When AcLaRb₂Se₄ (P2/m) is calculated with HSE, the transverse speed of sound in a polycrystal is 1.947 km/s and the elastic Debye temperature is 195.9 K. When ZrRhPdCu (Pmmm) is calculated with HSE, the transverse speed of sound in a polycrystal is 2.857 km/s and the elastic Debye temperature is 385.1 K. When ordered Ba₀.₅Ca₁.₅IrAgN (Fmmm) is calculated with MACE-MPA-0 (machine-learned potential), the transverse speed of sound in a polycrystal is 2.039 km/s and the elastic Debye temperature is 243.3 K. When Sc4HfZrIn2 (I4/mmm) is calculated with MACE-MPA-0 (machine-learned potential), the transverse speed of sound in a polycrystal is 2.606 km/s and the elastic Debye temperature is 303.5 K. We ran GGA-PBEsol on Br₂Fr₂I₃P (Cm) and found that its transverse speed of sound in a polycrystal is 0.993 km/s and its elastic Debye temperature is 93.03 K. When B₂FeMn (Imm2) is calculated with GGA-PBEsol, the transverse speed of sound in a polycrystal is 4.872 km/s and the elastic Debye temperature is 798.7 K. When Ag2In2Se3S (C2) is calculated with GGA-PBEsol, the transverse speed of sound in a polycrystal is 1.617 km/s and the elastic Debye temperature is 182.5 K. We ran MACE-MPA-0 (machine-learned potential) on ordered ZnAl₀.₂₅Ga₀.₇₅PO (P1) and found that its transverse speed of sound in a polycrystal is 2.840 km/s and its elastic Debye temperature is 377.4 K. When Cd₃Mg₂Se₄Te₂Zn (P1) is calculated with PET-OMAD-S (machine-learned potential), the transverse speed of sound in a polycrystal is 1.702 km/s and the elastic Debye temperature is 186.8 K. We ran PET-OMat-S (machine-learned potential) on Zn9AlGa2 (P-1) (remark: doubtful: it relaxed to a cell whose proportions differ from the given one's by over 8%) and found that its transverse speed of sound in a polycrystal is 1.302 km/s and its elastic Debye temperature is 173.4 K. When ordered Cs₁.₅Rb₁.₅AuBr₂ (C2/m) is calculated with GGA-PBEsol, the transverse speed of sound in a polycrystal is 1.141 km/s and the elastic Debye temperature is 108.1 K. We ran PET-MAD-S 1.6 (machine-learned potential) on TaTiMo10 (P-1) and found that its transverse speed of sound in a polycrystal is 3.016 km/s and its elastic Debye temperature is 398.0 K. When ordered SrLaAgSe₀.₅S₂.₅ (Cm) is calculated with GGA-PBEsol, the transverse speed of sound in a polycrystal is 2.204 km/s and the elastic Debye temperature is 252.1 K. We ran GGA-PBEsol on AuCsKSb (P2₁/m) and found that its transverse speed of sound in a polycrystal is 1.172 km/s and its elastic Debye temperature is 117.9 K. When AuKPRb (P2₁/m) is calculated with GGA-PBEsol, the transverse speed of sound in a polycrystal is 1.414 km/s and the elastic Debye temperature is 153.7 K. When ordered Sn₀.₅Si₀.₅SSe (C2) is calculated with GGA-PBEsol, the transverse speed of sound in a polycrystal is 1.701 km/s and the elastic Debye temperature is 188.7 K. When GeMgO₄Zn (Imma) is calculated with rigid-ion Morse (force field), the transverse speed of sound in a polycrystal is 4.089 km/s and the elastic Debye temperature is 625.8 K. When FeZnSn2O6 (R3) is calculated with GGA-PBEsol, the transverse speed of sound in a polycrystal is 2.678 km/s and the elastic Debye temperature is 398.2 K. We ran PET-MAD-S 1.6 (machine-learned potential) on Br₄Cl₂InLi₂Rb (P-1) and found that its transverse speed of sound in a polycrystal is 1.618 km/s and its elastic Debye temperature is 170.9 K. We ran PET-OMat-S (machine-learned potential) on HfTi3Ir4 (Imm2) and found that its transverse speed of sound in a polycrystal is 2.046 km/s and its elastic Debye temperature is 274.0 K. We ran MACE-MPA-0 (machine-learned potential) on Cr₂Ir₆MoZn₃ (Cmmm) and found that its transverse speed of sound in a polycrystal is 2.725 km/s and its elastic Debye temperature is 376.0 K. When La2Sn2S3OCl2 (Pm) is calculated with r²SCAN, the transverse speed of sound in a polycrystal is 1.437 km/s and the elastic Debye temperature is 153.8 K. We ran Stillinger-Weber (force field) on ordered Hg₀.₇₅Zn₀.₂₅Se₀.₂₅S₀.₂₅Te₀.₅ (Amm2) and found that its transverse speed of sound in a polycrystal is 1.567 km/s and its elastic Debye temperature is 171.6 K. When ordered Zn₀.₂₅Cd₀.₂₅Hg₀.₅Se₀.₂₅S₀.₅Te₀.₂₅ (Pm) is calculated with Stillinger-Weber (force field), the transverse speed of sound in a polycrystal is 1.949 km/s and the elastic Debye temperature is 218.4 K.